Calculated properties

- β-Si$_{3}$N$_{4}$(10-10) (NH$_{2}$: 4.5 nm⁻², NH: 4.5 nm⁻²), etch step (*N)3Si(NH2) + HF(g) + H2O(g) → (*N)3SiF + H2O(g) + NH3(g) (HF replacing NH2, with H2O as the proton's relay), 1.32 nm² cell: r2SCAN+rVV10 (remark: this method missed its lab check on barriers; a proton is already shared or passed in the adsorbed state) E$_{a}$ (from the adsorbed state) 0.84 eV
- OH-terminated α-cristobalite SiO$_{2}$(101) with 4.9 OH nm⁻² as single silanols, reaction O-Al(NMe2)2* + NH3 → O-Al(NH2)(NMe2)* + HNMe2 (co-reactant's ligand exchange; following O-H* + Al(NMe2)3 → O-Al(NMe2)2* + HNMe2; the grafted Al is bonded to one O and one OH of the surface), 1.63 nm² cell: HSE06-D3(BJ)//r2SCAN+rVV10 with a ωB97M-V cluster correction (remark: r2SCAN+rVV10 missed its lab check on barriers; a higher saddle may lie on the way; the saddle covers only a later part of the step) activation energy E$_{a}$ measured from the adsorbed state 0.11 eV, barrier height measured from the separated reactants -0.83 eV
- Si(100)-2×1 slab with one OH on every dimer atom on one side of the row and one H on every dimer atom on the other, reaction O-H* + Ti(NMe2)4 → O-Ti(NMe2)3* + HNMe2 (first ligand exchange), 1.18 nm² cell: r2SCAN+rVV10 (remark: this method missed its lab check on barriers) activation energy E$_{a}$ measured from the adsorbed state 0.00 eV, barrier height measured from the separated reactants -1.01 eV, E(TS) − E(adsorbed products) 1.08 eV, overall barrier for reaction and desorption, taken as the largest uphill energy difference from any earlier to any later state 0.66 eV
- adatom-reconstructed clean Ge(111)-2×2, reaction B(CH3)3(g) → B(CH3)2* + CH3* (dissociative adsorption; B(CH3)2 goes to the Ge rest atom and CH3 to the Ge adatom) at an adatom and the nearest rest atom (bare Ge and bare Ge), 1.66 nm² cell: rev-vdW-DF2//r2SCAN+rVV10 (remark: r2SCAN+rVV10 missed its lab check on barriers) E$_{a}$ from the adsorbed state 1.11 eV, E$_{TS}$ − E(separated reactants) 0.74 eV, E$_{a}$,rev 1.00 eV, effective energy barrier (largest climb from any state to any later state on the path) 1.11 eV
- amorphous Al2O3 with 7.2 F per nm², ligand transfer F* + Ga(NMe2)3 → NMe2* + GaF(NMe2)2, which hands NMe2 to a top Al atom (originally bonded to 2 O and 2 F), 1.11 nm² cell: HSE06-D3(BJ)//r2SCAN+rVV10 (remark: r2SCAN+rVV10 missed its lab check on barriers; a higher saddle may lie on the way; one patch of a glass that a learned potential made; the surface is metastable, as it has a lower form) E$_{a}$ from the adsorbed state 1.20 eV, E$_{TS}$ − E$_{separated}$ reactants -1.01 eV, reverse reaction barrier with the products still adsorbed 0.22 eV, effective barrier including desorption, defined as the largest rise from any state to a later state 2.39 eV
- a-Si:H with 10 at.% H (H$_{12}$Si$_{108}$ model), reaction Si-Si + CH3OH → Si-OCH3 + H-Si of one molecule with one Si-Si bond, at one 2.36 Å bond picked as typical, with the attacked Si bonded to 4 Si, and the leaving Si to 4 Si at angles of 88°, 102° and 111° to the bond: PBE0-D3(BJ) on r2SCAN+rVV10 geometries (remark: barely checked against measurements; a learned potential made the glass; probably about 0.2 eV too low, to judge by coupled cluster on molecules; the highest of 3 saddles) reaction barrier measured from the molecule's most stable state beside the bond 3.02 eV
- H-terminated GaN(000-1), reaction InCH3(g) + H* → InH(CH3)* (insertion in a surface bond) at a surface N atom, H on three top atoms in four, 1.05 nm² cell: r2SCAN+rVV10 (remark: not checked against measurements) E$_{a}$ from the adsorbed state 1.53 eV, E$_{TS}$ − E(separated reactants) 0.25 eV, E$_{a}$,rev 1.24 eV
- Cl-covered Ge(001)-2×1, reaction H(g) + Cl* → HCl(g) (abstraction by a radical) at a surface Sn atom next to Ge, 2.56 nm² cell: RPBE//r2SCAN+rVV10 (remark: r2SCAN+rVV10 missed its lab check on barriers) E$_{a}$ from the adsorbed state 0.03 eV, E$_{TS}$ − E(separated reactants) 0.10 eV, back-reaction barrier (largest minimum-to-saddle climb) 1.53 eV, energetic span of the reaction path, desorption included (largest rise from any state to a later one) 0.10 eV
- fluorinated rutile-phase SnO$_{2}$(110) carrying 4.7 on-top F and 4.7 bridging F per nm², etch step *SnF2 + *O + HF(g) + HF(g) → *SnF2-F + *O-H + HF(g) (HF splitting its H-F bond over SnF2 and O, with a second HF as the proton's relay), at a site with one Sn that starts bonded to O at 2.02, O at 2.02, O at 2.03, O at 2.03, F at 2.08 and F at 2.08 Å, 1.29 nm² cell: rev-vdW-DF2//r2SCAN+rVV10 (remark: not checked against measurements; sensitive to the slab's thickness) E$_{a}$ (from the adsorbed state) 1.15 eV, energy of the transition state with respect to the infinitely separated reactants 0.46 eV, E(TS) − E(adsorbed products) 0.01 eV, overall reaction barrier, taken as the greatest climb from any state to a later one on the energy profile including desorption 1.76 eV
- otherwise clean pseudomorphic Si$_{0.5}$Ge$_{0.5}$(001)-2×1 on Si (−2.0% in-plane strain), reaction CH2* → CH* + H* (decomposition of an adsorbed fragment; the group's H moves to a surface Ge atom that is bonded to its site) bridging neighbouring atoms of two dimers in one row (Si and Si), 2.36 nm² cell: HSE06-D3(BJ)//r2SCAN+rVV10 (remark: r2SCAN+rVV10 missed its lab check on barriers; a state with two lone dangling bonds may have a lower, spin-polarized form; one random arrangement of the alloy; other bonds change too; the path was followed in a higher electronic state) E$_{a}$ 2.49 eV
- hydroxylated monoclinic HfO2(-111), with 2.3 terminal OH and 2.3 bridging OH per nm², reaction Co(CO)3(NO) → Co(CO)2(NO)* + CO (neutral ligand's displacement), 1.31 nm² cell: HSE06-D3(BJ)//r2SCAN+rVV10 (remark: not checked against measurements; a higher saddle may lie on the way; a more strongly bound state lies off this path; its electronic state is in doubt) E$_{a}$ from the adsorbed state 0.78 eV, energetic span of the reaction path, desorption included (largest rise from any state to a later one) 0.84 eV